formula & system & functional & remark & result \\
\hline
step Al(C$_{2}$H$_{5}$)Cl* → AlCl* + C$_{2}$H$_{5}$* on the (001) surface of η2-CuAl (b < c < a) with Al/Cu termination & - & harmonic transition-state theory on optB88-vdW//rev-vdW-DF2 & the same calculation in rev-vdW-DF2 missed its lab check on barriers & log10(k$_{f}$/s⁻¹) at 200 °C 6.3; log10(k$_{f}$/s⁻¹) at 300 °C 7.4; log10(k$_{f}$/s⁻¹) at 400 °C 8.1; log10 of the reverse rate coefficient in s⁻¹ per surface site at 300 °C, for unit coverages of the reacting species 7.3 \\
the reaction Al(N(CH3)2)2(Me-amd)* → Al(N(CH3)2)(Me-amd)* + N(CH3)2* on Al-terminated NiAl(100) & Me-amd: N,N'-dimethylacetamidinate & harmonic transition-state theory on optB88-vdW//rev-vdW-DF2 & the same calculation in rev-vdW-DF2 missed its lab check on barriers; the barrier may be far too high, as the path may not begin at the reactant's lowest pose; no saddle, as the path falls straight to the products & log10(k$_{f}$/s⁻¹) at 200 °C 5.4; log10(k$_{f}$/s⁻¹) at 300 °C 6.7; log10(k$_{f}$/s⁻¹) at 400 °C 7.6; log10 of the reverse rate coefficient in s⁻¹ per surface site at 300 °C, for unit coverages of the reacting species 6.4; log10 of the probability of reaction per surface impingement from the gas at 300 °C 0.0 \\
surface step TiBr$_{4}$* + SiI$_{3}$* → TiBr$_{3}$* + SiBrI$_{3}$* at the Si-terminated (210) surface of TiSi (axes b < c < a) & - & harmonic transition-state theory on RPBE//rev-vdW-DF2 & an adsorbate has partly split; close to its periodic image, so may depend on the cell's size & common logarithm of the rate constant of the forward reaction in s⁻¹ per site, at 200 °C and unit coverages 3.1; common logarithm of the rate constant of the forward reaction in s⁻¹ per site, at 300 °C and unit coverages 4.7; common logarithm of the rate constant of the forward reaction in s⁻¹ per site, at 400 °C and unit coverages 5.8; log10 of the reverse rate coefficient in s⁻¹ per surface site at 300 °C, for unit coverages of the reacting species 4.2 \\
the reaction Si(CH3)2(OC(CH3)(CHC(CH3)(O)))* → Si(CH3)(OC(CH3)(CHC(CH3)(O)))* + CH3* on Pt(111) & - & harmonic transition-state theory on optB88-vdW//rev-vdW-DF2 & the same calculation in rev-vdW-DF2 missed its lab check on barriers & log10(k$_{f}$/s⁻¹) at 200 °C 6.7; log10(k$_{f}$/s⁻¹) at 300 °C 7.7; log10(k$_{f}$/s⁻¹) at 400 °C 8.4; log10 of the reverse rate coefficient in s⁻¹ per surface site at 300 °C, for unit coverages of the reacting species 2.7 \\
the reaction Ti(N(CH3)2)3(Cp)* → Ti(CH3NCH2)(N(CH3)2)2(Cp)* + H* on Si-terminated C54-TiSi2(111) precovered with 2.8 (Cp) per nm² & 1.82 nm² cell & harmonic transition-state theory on RPBE//rev-vdW-DF2 & may be too fast, as any rise to the separated fragments isn't counted; the reactant is unbound in this method, so this means little & log10(k$_{f}$/s⁻¹) at 200 °C -5.4; log10(k$_{f}$/s⁻¹) at 300 °C -2.5; log10(k$_{f}$/s⁻¹) at 400 °C -0.4 \\
MoF$_{6}$* + Al* → MoF$_{5}$* + AlF* on Mo(321) predosed to 5.4 Al per nm² & 1.11 nm² cell & harmonic transition-state theory on r2SCAN+rVV10//rev-vdW-DF2 & the same calculation in rev-vdW-DF2 missed its lab check on clean surfaces' barriers; a lower minimum lies just before the saddle; may be too fast, as any rise to the separated fragments isn't counted; further bonds break past the saddle & common logarithm of the rate constant of the forward reaction in s⁻¹ per site, at 200 °C and unit coverages 8.9; common logarithm of the rate constant of the forward reaction in s⁻¹ per site, at 300 °C and unit coverages 9.7; common logarithm of the rate constant of the forward reaction in s⁻¹ per site, at 400 °C and unit coverages 10.2 \\
Co/Si-terminated CoSi$_{2}$(110): SiClOC(CH$_{3}$)(CHC(CH$_{3}$)(O))* -> SiOC(CH$_{3}$)(CHC(CH$_{3}$)(O))* + Cl* & - & harmonic transition-state theory on r2SCAN+rVV10//rev-vdW-DF2 & the same calculation in rev-vdW-DF2 missed its lab check on barriers & log10(k$_{f}$/s⁻¹) at 200 °C 5.0; log10(k$_{f}$/s⁻¹) at 300 °C 6.4; log10(k$_{f}$/s⁻¹) at 400 °C 7.3; log10 of the reverse rate coefficient in s⁻¹ per surface site at 300 °C, for unit coverages of the reacting species 8.1 \\
Langmuir–Hinshelwood step MoBr$_{4}$* + Si* → MoBr$_{3}$* + SiBr* on Si-terminated hexagonal MoSi$_{2}$(10$\bar{1}$1) & - & harmonic transition-state theory on optB88-vdW//rev-vdW-DF2 & the same calculation in rev-vdW-DF2 missed its lab check on barriers; the surface itself rearranges; a much lower path may exist; further bonds break past the saddle & common logarithm of the rate constant of the forward reaction in s⁻¹ per site, at 200 °C and unit coverages -2.7; common logarithm of the rate constant of the forward reaction in s⁻¹ per site, at 300 °C and unit coverages 0.0; common logarithm of the rate constant of the forward reaction in s⁻¹ per site, at 400 °C and unit coverages 2.0; log10 of the reverse rate coefficient in s⁻¹ per surface site at 300 °C, for unit coverages of the reacting species -3.6 \\
dissociation of adsorbed HCHO into adsorbed CH$_{2}$ and O on Cl-precovered Ir(111) (7.8 Cl atoms per nm²) & 1.03 nm² cell & harmonic transition-state theory on optB88-vdW//rev-vdW-DF2 & the same calculation in rev-vdW-DF2 missed its lab check on clean surfaces' barriers; the layer rearranges into a higher form than its reference, and a lower one may exist; an adsorbed state may be short-lived; the barrier may be too high, as the path starts above the reactants' lowest state; the search may have missed a lower arrangement of the layer; a lower path, on which other bonds change too, may exist & log10(k$_{f}$/s⁻¹) at 200 °C -10.1; log10(k$_{f}$/s⁻¹) at 300 °C -6.1; log10(k$_{f}$/s⁻¹) at 400 °C -3.3 \\
reaction Sc(MeCp)3* → Sc(MeCp)2* + (MeCp)* on Al/Sc-terminated Al3Sc(111) precovered with 15.3 Al per nm² & 2.03 nm² cell & harmonic transition-state theory on optB88-vdW//rev-vdW-DF2 & the same calculation in rev-vdW-DF2 missed its lab check on clean surfaces' barriers; the surface itself rearranges; the barrier may be too high, as the path starts above the reactants' lowest state; only an estimate, as no saddle converged; may be too fast, as any rise to the separated fragments isn't counted & log10(k$_{f}$/s⁻¹) at 200 °C -0.4; log10(k$_{f}$/s⁻¹) at 300 °C 1.9; log10(k$_{f}$/s⁻¹) at 400 °C 3.6 \\
Ta(CH$_{3}$O)$_{4}$* + NH* formation from Ta(CH$_{3}$O)$_{4}$(NH)* on the (10$\bar{1}$1) plane of ε-TaN with a terminating N layer & - & harmonic transition-state theory on rev-vdW-DF2 & this method missed its lab check on barriers & log10(k$_{f}$/s⁻¹) at 200 °C 10.4; log10(k$_{f}$/s⁻¹) at 300 °C 10.9; log10(k$_{f}$/s⁻¹) at 400 °C 11.3; log10 of the reverse rate coefficient in s⁻¹ per surface site at 300 °C, for unit coverages of the reacting species 2.3 \\
elementary step RuCl₂(CO)₃* → RuCl₂(CO)₂* + CO* over the Al termination of RuAl(100) in the presence of preadsorbed chlorine (3.7 atoms/nm²) & slab area 1.07 × 10⁻¹⁴ cm² per cell & harmonic transition-state theory on optB88-vdW//rev-vdW-DF2 & the same calculation in rev-vdW-DF2 missed its lab check on clean surfaces' barriers; the search may have missed a lower arrangement of the layer; may be too fast, as any rise to the separated fragments isn't counted & log10(k$_{f}$/s⁻¹) at 200 °C -0.1; log10(k$_{f}$/s⁻¹) at 300 °C 1.9; log10(k$_{f}$/s⁻¹) at 400 °C 3.4; log10 γ (reaction probability per gas-phase collision with the surface, no blocking by the layer, 300 °C) 0.0 \\
the reaction SiH3CH3* → SiH2CH3* + H* on Si-terminated MnP-type RhSi(011) (axes b < a < c) precovered with 4.4 PF3 per nm² & 1.58 nm² cell & harmonic transition-state theory on r2SCAN+rVV10//rev-vdW-DF2 & the same calculation in rev-vdW-DF2 missed its lab check on clean surfaces' barriers & log10(k$_{f}$/s⁻¹) at 200 °C 11.6; log10(k$_{f}$/s⁻¹) at 300 °C 11.5; log10(k$_{f}$/s⁻¹) at 400 °C 11.3; log10 of the reverse rate coefficient in s⁻¹ per surface site at 300 °C, for unit coverages of the reacting species 6.7 \\
reaction SiF* → F* + Si* on Si-terminated NbSi2(10-12) precovered with 13.7 Si per nm² & 1.53 nm² cell & harmonic transition-state theory on rev-vdW-DF2 & this method missed its lab check on clean surfaces' barriers; the surface itself rearranges; the layer has a lower arrangement that the search missed & log10(k$_{f}$/s⁻¹) at 200 °C 7.9; log10(k$_{f}$/s⁻¹) at 300 °C 8.8; log10(k$_{f}$/s⁻¹) at 400 °C 9.4; log10 of the reverse rate coefficient in s⁻¹ per surface site at 300 °C, for unit coverages of the reacting species 5.5 \\
reaction AlH3(N(CH3)3)* → AlH3* + N(CH3)3* on Al-terminated γ-TiAl(110) precovered with 6.6 I per nm² & 1.37 nm² cell & harmonic transition-state theory on r2SCAN+rVV10//rev-vdW-DF2 & the same calculation in rev-vdW-DF2 missed its lab check on clean surfaces' barriers; the layer rearranges into a higher form than its reference, and a lower one may exist; it may split as it lands; the surface itself rearranges; may include a further rebuilding of the surface; no saddle, and the path may rise further; the slab's lower magnetic state isn't used; may be too fast, as any rise to the separated fragments isn't counted & log10(k$_{f}$/s⁻¹) at 200 °C 1.6; log10(k$_{f}$/s⁻¹) at 300 °C 3.8; log10(k$_{f}$/s⁻¹) at 400 °C 5.4 \\
the reaction Ru(Me-amd)2(CO)2* + H* → Ru(Me-amd)(CO)2* + HMe-amd* on Ru(0001) precovered with 5.0 H per nm² & 1.59 nm² cell, HMe-amd: N,N'-dimethylacetamidine, Me-amd: N,N'-dimethylacetamidinate & harmonic transition-state theory on r2SCAN+rVV10//rev-vdW-DF2 & the same calculation in rev-vdW-DF2 missed its lab check on clean surfaces' barriers; the barrier may be far too high, as the path may not begin at the reactant's lowest pose; the saddle has no imaginary mode on a rigid slab; the search may have missed a lower arrangement of the layer; the barrier may be too low, as DFT didn't follow the whole path; DFT didn't follow the whole path; may be too fast, as any rise to the separated fragments isn't counted & common logarithm of the rate constant of the forward reaction in s⁻¹ per site, at 200 °C and unit coverages -5.1; common logarithm of the rate constant of the forward reaction in s⁻¹ per site, at 300 °C and unit coverages -1.6; common logarithm of the rate constant of the forward reaction in s⁻¹ per site, at 400 °C and unit coverages 0.8 \\
the reaction Ni(CH3NC(CH3)NCH2)(Me-amd)* → Ni(Me-amd)* + CH3NC(CH3)NCH2* on Ni(111) & Me-amd: N,N'-dimethylacetamidinate & harmonic transition-state theory on rev-vdW-DF2 & this method missed its lab check on barriers; the barrier may be too low, as DFT didn't follow the whole path; DFT didn't follow the whole path & log10(k$_{f}$/s⁻¹) at 200 °C 4.6; log10(k$_{f}$/s⁻¹) at 300 °C 6.4; log10(k$_{f}$/s⁻¹) at 400 °C 7.7; log10 of the reverse rate coefficient in s⁻¹ per surface site at 300 °C, for unit coverages of the reacting species 6.2 \\
CH$_{3}$CH$_{2}$CHC* → CH$_{3}$CHCHC* + H* on Al/Cu-terminated θ-CuAl$_{2}$(101) & - & harmonic transition-state theory on rev-vdW-DF2 & this method missed its lab check on barriers & log10(k$_{f}$/s⁻¹) at 200 °C 2.3; log10(k$_{f}$/s⁻¹) at 300 °C 4.2; log10(k$_{f}$/s⁻¹) at 400 °C 5.5; log10 of the reverse rate coefficient in s⁻¹ per surface site at 300 °C, for unit coverages of the reacting species 6.2 \\
Al(CH$_{3}$)$_{3}$* dissociation to Al(CH$_{3}$)$_{2}$* and CH$_{3}$* on the Al-terminated Al$_{3}$Ta(110) surface at a precoverage of 8.6 Cl nm⁻² & 1.4 nm² cell & harmonic transition-state theory on r2SCAN+rVV10//rev-vdW-DF2 & the same calculation in rev-vdW-DF2 missed its lab check on clean surfaces' barriers; the surface itself rearranges; the layer rearranges into a lower form than its reference; the layer has a lower arrangement that the search missed; counts from the reactant's rearranged layer; the top may be too high, as its layer is in a higher form than the reactant's; may include a further rebuilding of the surface; only an estimate, as no saddle converged & log10(k$_{f}$/s⁻¹) at 200 °C 3.4; log10(k$_{f}$/s⁻¹) at 300 °C 4.8; log10(k$_{f}$/s⁻¹) at 400 °C 5.8 \\
SiH$_{2}$Cl$_{2}$* dissociation into SiHCl$_{2}$* and H* on Si-terminated NiSi$_{2}$(111) with 15.6 preadsorbed Ni atoms per nm² & 1.15 nm² cell & harmonic transition-state theory on RPBE//rev-vdW-DF2 & an adsorbed state may be short-lived; it may split as it lands & log10(k$_{f}$/s⁻¹) at 200 °C 11.1; log10(k$_{f}$/s⁻¹) at 300 °C 11.5; log10(k$_{f}$/s⁻¹) at 400 °C 11.8 \\
*N$_{2}$O → *NO + *N on CO*-precovered Rh(111), 9.9 CO* nm⁻² & 1.01 nm² cell & harmonic transition-state theory on r2SCAN+rVV10//rev-vdW-DF2 & the same calculation in rev-vdW-DF2 missed its lab check on clean surfaces' barriers; the barrier may be too high, as the path starts above the reactants' lowest state; the barrier may be too low, as DFT didn't follow the whole path; an earlier saddle may be higher; the slab's lower magnetic state isn't used & log10(k$_{f}$/s⁻¹) at 200 °C 3.6; log10(k$_{f}$/s⁻¹) at 300 °C 5.1; log10(k$_{f}$/s⁻¹) at 400 °C 6.1; log10 of the reverse rate coefficient in s⁻¹ per surface site at 300 °C, for unit coverages of the reacting species -1.4; log10 γ (reaction probability per gas-phase collision with the surface, no blocking by the layer, 300 °C) -4.3 \\
SiH$_{2}$Cl–H bond-breaking step SiH$_{3}$Cl* → SiH$_{2}$Cl* + H* on Si-terminated Mo$_{3}$Si(110) with 3.7 N(CH$_{3}$)$_{2}$ nm⁻² preadsorbed & 1.35 nm² cell & harmonic transition-state theory on optB88-vdW//rev-vdW-DF2 & the same calculation in rev-vdW-DF2 missed its lab check on clean surfaces' barriers; an adsorbed state may be short-lived; the layer rearranges into a higher form than its reference, and a lower one may exist; the search may have missed a lower arrangement of the layer & log10(k$_{f}$/s⁻¹) at 200 °C 10.2; log10(k$_{f}$/s⁻¹) at 300 °C 10.8; log10(k$_{f}$/s⁻¹) at 400 °C 11.2 \\
SiCl$_{2}$F* → SiCl$_{2}$* + F* elementary reaction on Si-terminated ZrSi$_{2}$ ((021) facet, axes c < a < b) & - & harmonic transition-state theory on rev-vdW-DF2 & this method missed its lab check on barriers & log10(k$_{f}$/s⁻¹) at 200 °C 3.1; log10(k$_{f}$/s⁻¹) at 300 °C 4.7; log10(k$_{f}$/s⁻¹) at 400 °C 5.8; log10 of the reverse rate coefficient in s⁻¹ per surface site at 300 °C, for unit coverages of the reacting species 3.6 \\
the reaction HF* → F* + H* on Si-terminated tetragonal WSi2(112) precovered with 16.9 F per nm² & 1.24 nm² cell & harmonic transition-state theory on RPBE//rev-vdW-DF2 & the surface itself rearranges; the layer has a lower arrangement that the search missed; may include a further rebuilding of the surface & log10(k$_{f}$/s⁻¹) at 200 °C -3.2; log10(k$_{f}$/s⁻¹) at 300 °C -0.7; log10(k$_{f}$/s⁻¹) at 400 °C 1.0 \\
reaction Si2H6* + F* → SiH3SiH2* + HF* on Ru/Si-terminated CsCl-type RuSi(110) precovered with 12.3 F per nm² & 0.97 nm² cell & harmonic transition-state theory on optB88-vdW//rev-vdW-DF2 & the same calculation in rev-vdW-DF2 missed its lab check on clean surfaces' barriers; the surface itself rearranges; the layer rearranges into a lower form than its reference; an adsorbed state may be short-lived; it may split as it lands; the layer has a lower arrangement that the search missed; may include a further rebuilding of the surface; only an estimate, as no saddle converged & common logarithm of the rate constant of the forward reaction in s⁻¹ per site, at 200 °C and unit coverages -5.3; common logarithm of the rate constant of the forward reaction in s⁻¹ per site, at 300 °C and unit coverages -2.6; common logarithm of the rate constant of the forward reaction in s⁻¹ per site, at 400 °C and unit coverages -0.7 \\
the reaction Al(CH2CHCH2)(C2H5)2* → Al(CH2CHCH2)(C2H5)* + C2H5* on Al-terminated Ni2Al3(10-11) & - & harmonic transition-state theory on optB88-vdW//rev-vdW-DF2 & the same calculation in rev-vdW-DF2 missed its lab check on barriers; the barrier may be too low, as DFT didn't follow the whole path & log10(k$_{f}$/s⁻¹) at 200 °C 9.1; log10(k$_{f}$/s⁻¹) at 300 °C 9.7; log10(k$_{f}$/s⁻¹) at 400 °C 10.0; log10 of the reverse rate coefficient in s⁻¹ per surface site at 300 °C, for unit coverages of the reacting species 4.7; log10 of the probability of reaction per surface impingement from the gas at 300 °C 0.0 \\
the reaction MoO(OH)Br2* → MoO2Br2* + H* on Si-terminated Mo5Si3(110) & - & harmonic transition-state theory on rev-vdW-DF2 & this method missed its lab check on barriers; the barrier may be too low, as DFT didn't follow the whole path & log10(k$_{f}$/s⁻¹) at 200 °C 0.5; log10(k$_{f}$/s⁻¹) at 300 °C 2.7; log10(k$_{f}$/s⁻¹) at 400 °C 4.2; log10 of the reverse rate coefficient in s⁻¹ per surface site at 300 °C, for unit coverages of the reacting species 3.4 \\
the reaction CH3NH2* → CH2NH2* + H* on Si/Ti-terminated Ti5Si3(0001) & - & harmonic transition-state theory on RPBE//rev-vdW-DF2 & the program warned about an electronic state & log10(k$_{f}$/s⁻¹) at 200 °C 5.1; log10(k$_{f}$/s⁻¹) at 300 °C 6.4; log10(k$_{f}$/s⁻¹) at 400 °C 7.3; log10 of the reverse rate coefficient in s⁻¹ per surface site at 300 °C, for unit coverages of the reacting species -4.7; log10 of the probability of reaction per surface impingement from the gas at 300 °C -3.3 \\
the reaction SiH3N(CH3)2* → SiH2N(CH3)2* + H* on Ni/Si-terminated NiSi(111) precovered with 1.9 (Cp) per nm² & 1.54 nm² cell & harmonic transition-state theory on optB88-vdW//rev-vdW-DF2 & the same calculation in rev-vdW-DF2 missed its lab check on clean surfaces' barriers; an adsorbed state may be short-lived; the saddle has no imaginary mode on a rigid slab; the saddle is mainly another motion than the bond's breaking; may be too fast, as any rise to the separated fragments isn't counted & log10(k$_{f}$/s⁻¹) at 200 °C 11.0; log10(k$_{f}$/s⁻¹) at 300 °C 11.3; log10(k$_{f}$/s⁻¹) at 400 °C 11.4 \\
the reaction RhCl3* → RhCl2* + Cl* on Al/Rh-terminated RhAl(110) precovered with 5.9 Cl per nm² & 1.01 nm² cell & harmonic transition-state theory on rev-vdW-DF2 & this method missed its lab check on clean surfaces' barriers; an adsorbed state may be short-lived; the saddle has no imaginary mode on a rigid slab; may be too fast, as any rise to the separated fragments isn't counted & log10(k$_{f}$/s⁻¹) at 200 °C 12.0; log10(k$_{f}$/s⁻¹) at 300 °C 12.1; log10(k$_{f}$/s⁻¹) at 400 °C 12.2 \\
bond scission in SiH$_{3}$Cl* yielding SiH$_{3}$* + Cl* on Si-terminated HfSi(210) (axes chosen so that b < c < a) & - & harmonic transition-state theory on RPBE//rev-vdW-DF2 & it probably has a faster way to split & log10(k$_{f}$/s⁻¹) at 200 °C 12.4; log10(k$_{f}$/s⁻¹) at 300 °C 12.5; log10(k$_{f}$/s⁻¹) at 400 °C 12.5; log10 of the reverse rate coefficient in s⁻¹ per surface site at 300 °C, for unit coverages of the reacting species 7.4; log10 of the probability of reaction per surface impingement from the gas at 300 °C 0.0 \\
decomposition of surface-bound SiH$_{3}$N(CH$_{3}$)$_{2}$ to surface-bound SiH$_{2}$N(CH$_{3}$)$_{2}$ and H on Si-terminated IrSi(011) (b < a < c) bearing an Si precoverage of 7.6 per nm² & 1.57 nm² cell & harmonic transition-state theory on optB88-vdW//rev-vdW-DF2 & the same calculation in rev-vdW-DF2 missed its lab check on clean surfaces' barriers; may be too fast, as any rise to the separated fragments isn't counted & log10(k$_{f}$/s⁻¹) at 200 °C 8.7; log10(k$_{f}$/s⁻¹) at 300 °C 9.3; log10(k$_{f}$/s⁻¹) at 400 °C 9.7; log10 of the probability of reaction per surface impingement from the gas at 300 °C -0.4 \\